DFT results

formula, system, theory, remark, lowest-formation-energy charge state across the whole amorphous InGa3Zn2O8 band gap [e]
O vacancy in the vicinity of the a-InGa3Zn2O8/a-Al2O3 interface, "d_int = 2.0 Å (in a-Al2O3, from interface #1)", TASK, one site in one model; shallow levels aren't counted; the defect moves or rebonds away from this site; a lower structure may be missing, 2